{"compound": "amorphous SiO2 surface bearing 4.1 OH groups per nm²", "system": "reaction O-H* + SiH3(NMe2) → O-SiH3* + HNMe2 (first ligand exchange), 1.45 nm² surface cell", "method": "ωB97M-V//r2SCAN+rVV10", "remark": "not checked against measurements; one patch of a glass that a learned potential made", "adsorption energy of the reactant before it reacts (negative values mean binding) [eV]": -0.78, "reaction energy ΔE, separated reactants → separated products [eV]": -0.60, "overall reaction energy at the best site found, separated reactants to separated products [eV]": -0.73, "reaction energy ΔE, separated reactants → adsorbed products (before desorption) [eV]": -1.26, "ΔE_des of the gaseous product [eV]": 0.66}
{"compound": "H-covered 4H-SiC(000-1)", "system": "reaction SiH2Cl2(g) + H* → SiH2Cl* + HCl(g) (exchange with a surface group; the two bonds swap partners) at a surface C atom, 0.98 nm² cell", "method": "r2SCAN+rVV10", "remark": "not checked against measurements", "ΔE_ads of the pre-reaction complex (negative when bound) [eV]": -0.29, "overall reaction energy ΔE (isolated reactants → isolated products) [eV]": 0.53, "ΔE (separated reactants → adsorbed products, before desorption) [eV]": 0.24, "energy required to desorb the gaseous product [eV]": 0.29}
{"compound": "(2×1)-reconstructed Si(100) carrying one H on every dimer atom", "system": "etch step Br2(g) → Br (on its neighbour Si) + Br (on the site's own Si), with the surface's Si-Si parted (the first reaction of Br2 near the Si-Si back bond of (*Si)2(*SiH)SiH), 1.18 nm² surface cell", "method": "RPBE//r2SCAN+rVV10", "remark": "not checked against measurements", "ΔE_ads before reaction (negative if bound) [eV]": 0.09, "ΔE from the separated reactants to the product [eV]": -1.71}
{"compound": "adsorbate-free InP(001) in the 2×4 mixed-dimer structure", "system": "reaction GaCl3(g) → GaCl2* + Cl* (dissociative adsorption; GaCl2 goes to the P atom and Cl to the In atom) at the two atoms of one dimer (bare In and bare P), 2.77 nm² surface cell", "method": "HSE06-D3(BJ)//r2SCAN+rVV10", "remark": "not checked against measurements", "adsorption energy of the reactant before it reacts (negative values mean binding) [eV]": -2.27, "ΔE_rxn from the separated reactants to the product [eV]": -1.90}
{"compound": "clean Si(001) 2×1 surface terminated by two atomic layers of Ge", "system": "reaction BH3(g) → BH2* + H* (dissociative adsorption) at the two atoms of one dimer (bare Ge and bare Ge), 2.36 nm² surface cell", "method": "rev-vdW-DF2//r2SCAN+rVV10", "remark": "not checked against measurements", "adsorption energy of the reactant before it reacts (negative values mean binding) [eV]": -1.17, "ΔE_rxn from the separated reactants to the product [eV]": -1.18}
{"compound": "fluorinated m-ZrO2(-111), F areal density 18.0 × 10¹⁴ cm⁻²", "system": "ligand transfer F* + AlCl(CH3)2 → CH3* + AlFCl(CH3), which hands CH3 to a top Zr atom (originally bonded to 5 F and 3 O), 1.33 nm² surface cell", "method": "rev-vdW-DF2//r2SCAN+rVV10", "remark": "not checked against measurements; the starting site has a lower form; the surface is metastable, as it has a lower form", "ΔE_ads before reaction (negative if bound) [eV]": -1.19, "overall reaction energy, separated reactants to separated products [eV]": 0.36, "reaction energy before product desorption, relative to the separated reactants [eV]": -0.84, "energy change on desorption of the gaseous product [eV]": 1.20}
{"compound": "non-crystalline Si3N4 with surface concentrations [NH2] = 4.3 nm⁻² and [NH] = 4.3 nm⁻²", "system": "etch step (*N)2SiF2 + H2O(g) → (*N)SiF2(OH) + *NH (H2O breaking the Si-N back bond; once the site has reacted with 1 HF), Si site, starting coordination 2 F (1.59, 1.61 Å) + 2 N (1.73, 1.75 Å), rupture of the 1.73 Å bond, lateral cell area 1.16 nm²", "method": "rev-vdW-DF2//r2SCAN+rVV10", "remark": "not checked against measurements; one patch of a glass that a learned potential made; one site of one small amorphous model; the surface is metastable, as it has a lower form", "ΔE_ads prior to reaction (< 0 when bound) [eV]": -0.43, "reaction energy from separated reactants to product at the most favorable site found [eV]": -1.02}
{"compound": "pristine Ge(100) in the p(2×2) asymmetric-dimer structure", "system": "etch step SF4(g) → F (on 1 Ge) + SF3 (on 1 Ge) (SF4 breaking its S-F bond), 1.28 nm² surface cell", "method": "rev-vdW-DF2//r2SCAN+rVV10", "remark": "not checked against measurements", "ΔE_ads prior to reaction (< 0 when bound) [eV]": -0.53, "reaction energy ΔEr (product relative to isolated reactants) [eV]": -2.50}
{"compound": "hydroxylated α-Al2O3(0001) with 15.3 bridging OH/nm²", "system": "reaction O-H* + HfI4 → O-HfI3* + HI (first ligand exchange), 1.37 nm² surface cell", "method": "ωB97M-V//r2SCAN+rVV10", "remark": "not checked against measurements; a more strongly bound state lies off this path", "adsorption energy of the reactant before it reacts (negative values mean binding) [eV]": -2.57}
{"compound": "bare (010) face of beta-phase Ga2O3", "system": "ligand transfer O* + PCl3 → O-PCl2* + Cl*, which hands Cl to a top Ga atom (originally bonded to 3 O), 1.37 nm² surface cell", "method": "rev-vdW-DF2//r2SCAN+rVV10", "remark": "not checked against measurements; the surface is metastable, as it has a lower form", "ΔE_ads before reaction (negative if bound) [eV]": -1.04, "ΔE from the separated reactants to the product [eV]": -3.03}
{"compound": "bare monoclinic HfO2(-111)", "system": "etch step *Hf + *OH + HBr(g) → *Hf-Br + H2O(g) (HBr turning OH into H2O; once the site has reacted with 1 HBr), 1.31 nm² cell", "method": "ωB97M-V//r2SCAN+rVV10", "remark": "not checked against measurements", "ΔE_ads before reaction (negative if bound) [eV]": -0.48, "reaction energy before product desorption, relative to the separated reactants [eV]": -0.82}
{"compound": "bare Ag(111)", "system": "reaction MoO2Cl2 → MoO2Cl* + Cl* (dissociative adsorption), 1.15 nm² cell", "method": "RPBE//r2SCAN+rVV10", "remark": "not checked against measurements", "adsorption energy of the reactant before it reacts (negative values mean binding) [eV]": 0.71, "ΔE_rxn from the separated reactants to the product [eV]": 0.71}
{"compound": "bare Ru(0001)", "system": "reaction Ta(NMe2)5 → Ta(NMe2)4* + NMe2* (dissociative adsorption), 1.01 nm² cell", "method": "RPBE//r2SCAN+rVV10", "remark": "not checked against measurements", "adsorption energy of the reactant before it reacts (negative values mean binding) [eV]": 2.52, "reaction energy at the most stable site found, from separated reactants to product [eV]": 1.26}
{"compound": "amorphous InGaZnO4 surface bearing 6.9 OH groups per nm²", "system": "reaction O-SiH2I* + H2O → O-SiH2(OH)* + HI (co-reactant's ligand exchange; following O-H* + SiH2I2 → O-SiH2I* + HI; the grafted Si is bonded to one O of the surface), 1.16 nm² surface cell", "method": "RPBE//r2SCAN+rVV10", "remark": "not checked against measurements; one patch of a glass that a learned potential made", "adsorption energy of the reactant before it reacts (negative values mean binding) [eV]": -0.68, "reaction energy ΔE, separated reactants → separated products [eV]": -0.28, "overall reaction energy at the best site found, separated reactants to separated products [eV]": -0.61, "reaction energy ΔE, separated reactants → adsorbed products (before desorption) [eV]": -0.20, "ΔE_des of the gaseous product [eV]": -0.08}
{"compound": "LaF3(0001)", "system": "ligand transfer F* + HCl → Cl* + HF, which hands Cl to a top La atom (originally bonded to 9 F), 1.33 nm² cell", "method": "ωB97M-V//r2SCAN+rVV10", "remark": "not checked against measurements", "ΔE_ads before reaction (negative if bound) [eV]": -0.51, "overall reaction energy, separated reactants to separated products [eV]": -0.22, "reaction energy before product desorption, relative to the separated reactants [eV]": -0.72, "energy change on desorption of the gaseous product [eV]": 0.50}
{"compound": "HfF4(100) surface", "system": "ligand transfer F* + AlCl(CH3)2 → Cl* + AlF(CH3)2, which hands Cl to a top Hf atom (originally bonded to 6 F), 1.52 nm² surface cell", "method": "HSE06-D3(BJ)//r2SCAN+rVV10", "remark": "not checked against measurements", "ΔE_ads before reaction (negative if bound) [eV]": -1.74, "overall reaction energy, separated reactants to separated products [eV]": 0.00, "reaction energy before product desorption, relative to the separated reactants [eV]": -1.69, "energy change on desorption of the gaseous product [eV]": 1.69}
{"compound": "clean (0001) face of hexagonal-phase La2O3", "system": "etch step HBr(g) → Br (on 2 La) + H (on 1 O) (HBr splitting its H-Br bond, starting over La and O), 1.20 nm² surface cell", "method": "r2SCAN+rVV10", "remark": "not checked against measurements", "ΔE_ads before reaction (negative if bound) [eV]": -0.32, "ΔE from the separated reactants to the product [eV]": -2.11}
{"compound": "AlN(10-10) with Al-NH2 and N-H surface groups, one on each top Al and N atom", "system": "reaction N-AlMe(OiPr)* + H → N-Al(OiPr)* + CH4 (ligand's removal by a hydrogen atom; following N-H* + AlMe2(OiPr) → N-AlMe(OiPr)* + CH4; the grafted Al is bonded to one N and one NH2 of the surface), 0.93 nm² surface cell", "method": "RPBE//r2SCAN+rVV10", "remark": "not checked against measurements", "adsorption energy of the reactant before it reacts (negative values mean binding) [eV]": -0.04, "reaction energy ΔE, separated reactants → separated products [eV]": -1.77, "reaction energy ΔE, separated reactants → adsorbed products (before desorption) [eV]": -1.63, "ΔE_des of the gaseous product [eV]": -0.13}
{"compound": "clean GaAs(001)-β2(2×4)", "system": "reaction H2(g) → H* + H* (dissociative adsorption) at the two atoms of one dimer (bare As and bare As), the dimer is a top one, 2.55 nm² cell", "method": "RPBE//r2SCAN+rVV10", "remark": "not checked against measurements", "adsorption energy of the reactant before it reacts (negative values mean binding) [eV]": 0.06, "ΔE_rxn from the separated reactants to the product [eV]": 1.12}
{"compound": "bare Co(0001)", "system": "etch step CHF3(g) → CHF2 (on 2 Co) + F (on 3 Co) (CHF3 breaking its C-F bond), 0.84 nm² cell", "method": "RPBE//r2SCAN+rVV10", "remark": "not checked against measurements", "ΔE_ads before reaction (negative if bound) [eV]": 0.16, "ΔE from the separated reactants to the product [eV]": 0.55}
{"compound": "NiCl2(10-14) surface", "system": "ligand transfer Cl* + Si(CH3)3(NMe2) → NMe2* + SiCl(CH3)3, which hands NMe2 to a top Ni atom (originally bonded to 5 Cl), 1.44 nm² surface cell", "method": "r2SCAN+rVV10", "remark": "not checked against measurements", "ΔE_ads before reaction (negative if bound) [eV]": -1.21, "overall reaction energy, separated reactants to separated products [eV]": -0.08}